compound & symmetry & method & result \\
\hline
La2ZnBi4 & #115 & r²SCAN+rVV10 & Bi 6s-band center vs. E_F (occupied states) -10.76 eV; number of electrons in occupied 6p states per Bi atom 3.5; Bi 6p-band center vs. E_F (occupied states) -2.27 eV \\
rock-salt LuBi & - & r²SCAN+rVV10 & Bi 6p-band center vs. E_F (occupied states) -2.62 eV \\
AgSb2TeS3 & #166 & r²SCAN+rVV10 & Te 5s-band center vs. E_F (occupied states) -11.13 eV; number of electrons in occupied 5p states per Te atom 4.3; Te 5p-band center vs. E_F (occupied states) -2.53 eV; number of electrons in occupied 3p states per S atom 4.7; S 3p-band center vs. E_F (occupied states) -3.30 eV \\
BaLaCo4P4 & #123 & r²SCAN & Co 3d-band center vs. E_F (occupied states) -2.29 eV; number of electrons in occupied 3p states per P atom 3.9; P 3p-band center vs. E_F (occupied states) -4.33 eV \\
CsTl2Bi & #59 & r²SCAN+rVV10 & Bi 6s-band center vs. E_F (occupied states) -10.66 eV; number of electrons in occupied 6p states per Bi atom 3.5; Bi 6p-band center vs. E_F (occupied states) -2.17 eV \\
CuGa2Se4 & #121 & r²SCAN & Se 4p-band center vs. E_F (occupied states) -2.76 eV \\
Cd2Sn2Sb3As & #5 & r²SCAN+rVV10 & Sb 5s-band center vs. E_F (occupied states) -9.39 eV; number of electrons in occupied 5p states per Sb atom 3.8; Sb 5p-band center vs. E_F (occupied states) -2.50 eV; number of electrons in occupied 4s states per As atom 1.7; As 4s-band center vs. E_F (occupied states) -11.15 eV; number of electrons in occupied 4p states per As atom 4.0 \\
La2AuTe4 & #11 & r²SCAN+rVV10 & Te 5s-band center vs. E_F (occupied states) -11.69 eV; number of electrons in occupied 5p states per Te atom 4.4; Te 5p-band center vs. E_F (occupied states) -3.21 eV \\
Ni4SnSe8 & #216 & r²SCAN & Se 4p-band center vs. E_F (occupied states) -3.65 eV \\
Sr2GaBi5 & I4mm & r²SCAN+rVV10 & Bi 6p-band center vs. E_F (occupied states) -2.48 eV \\
Y4GeCBi & #63 & r²SCAN & C 2p-band center vs. E_F (occupied states) -2.76 eV; number of electrons in occupied 6s states per Bi atom 1.6; Bi 6s-band center vs. E_F (occupied states) -11.78 eV; number of electrons in occupied 6p states per Bi atom 3.8; Bi 6p-band center vs. E_F (occupied states) -3.33 eV \\
HfVCAs & #186 & r²SCAN & As 4s-band center vs. E_F (occupied states) -11.55 eV; number of electrons in occupied 4p states per As atom 3.6; As 4p-band center vs. E_F (occupied states) -3.66 eV \\
Ta2GaSb3 & #115 & r²SCAN & Sb 5s-band center vs. E_F (occupied states) -10.22 eV; number of electrons in occupied 5p states per Sb atom 3.3; Sb 5p-band center vs. E_F (occupied states) -4.03 eV \\
LaMnAs2 & #129 & r²SCAN & As 4s-band center vs. E_F (occupied states) -11.09 eV; number of electrons in occupied 4p states per As atom 3.7; As 4p-band center vs. E_F (occupied states) -3.19 eV \\
HfZrGeC & #187 & r²SCAN & Ge 4p-band center vs. E_F (occupied states) -2.85 eV; number of electrons in occupied 2p states per C atom 3.3; C 2p-band center vs. E_F (occupied states) -3.52 eV \\
La5BiSe4 & #71 & r²SCAN+rVV10 & Bi 6p-band center vs. E_F (occupied states) -2.47 eV; number of electrons in occupied 4p states per Se atom 4.5; Se 4p-band center vs. E_F (occupied states) -4.40 eV \\
Y6Ge2As3Te & #12 & r²SCAN+rVV10 & Te 5p-band center vs. E_F (occupied states) -3.52 eV \\
UPH & #187 & r²SCAN & H 1s-band center vs. E_F (occupied states) -4.16 eV \\
La6Sb2TeS3 & #12 & r²SCAN+rVV10 & Sb 5p-band center vs. E_F (occupied states) -2.26 eV; number of electrons in occupied 5s states per Te atom 1.6; Te 5s-band center vs. E_F (occupied states) -11.96 eV; number of electrons in occupied 5p states per Te atom 4.4; Te 5p-band center vs. E_F (occupied states) -3.67 eV; number of electrons in occupied 3p states per S atom 4.5 \\
DyPdAs & #62 & r²SCAN & As 4p-band center vs. E_F (occupied states) -3.90 eV \\
PtSn2Bi2Se2 & #12 & r²SCAN+rVV10 & Bi 6s-band center vs. E_F (occupied states) -10.85 eV; number of electrons in occupied 6p states per Bi atom 2.8; Bi 6p-band center vs. E_F (occupied states) -3.18 eV; number of electrons in occupied 4p states per Se atom 4.4; Se 4p-band center vs. E_F (occupied states) -3.12 eV \\
CuCoAlSe4 & #91 & r²SCAN & Se 4p-band center vs. E_F (occupied states) -3.16 eV \\
Sc4InGeC2 & #187 & r²SCAN & Ge 4s-band center vs. E_F (occupied states) -7.95 eV; number of electrons in occupied 4p states per Ge atom 2.9; Ge 4p-band center vs. E_F (occupied states) -1.99 eV; number of electrons in occupied 2p states per C atom 3.5; C 2p-band center vs. E_F (occupied states) -1.95 eV \\
Ac4B4Br5 & #12 & r²SCAN+rVV10 & Br 4p-band center vs. E_F (occupied states) -5.71 eV \\
La6P3Se2S & #12 & r²SCAN+rVV10 & Se 4p-band center vs. E_F (occupied states) -4.14 eV; number of electrons in occupied 3p states per S atom 4.6; S 3p-band center vs. E_F (occupied states) -4.32 eV \\
CeCr6S8 & R-3 & r²SCAN & S 3p-band center vs. E_F (occupied states) -4.16 eV \\
Sn6PSe3S2 & #12 & r²SCAN+rVV10 & Se 4p-band center vs. E_F (occupied states) -3.43 eV; number of electrons in occupied 3p states per S atom 4.6; S 3p-band center vs. E_F (occupied states) -3.67 eV \\
C20H8NiS12 & #2 & r²SCAN+rVV10 & S 3p-band center vs. E_F (occupied states) -4.89 eV \\
Ba2BiCu2S5 & #12 & r²SCAN & Cu 3d-band center vs. E_F (occupied states) -2.01 eV; number of electrons in occupied 3p states per S atom 5.1; S 3p-band center vs. E_F (occupied states) -2.54 eV \\
La2Fe5C4 & #69 & r²SCAN & C 2p-band center vs. E_F (occupied states) -4.67 eV \\
La8GeP3Te4 & R-3m & r²SCAN+rVV10 & Te 5p-band center vs. E_F (occupied states) -3.50 eV \\
BaBi2CuS4 & #63 & r²SCAN+rVV10 & Cu 3d-band center vs. E_F (occupied states) -2.95 eV; number of electrons in occupied 3p states per S atom 4.9; S 3p-band center vs. E_F (occupied states) -4.23 eV \\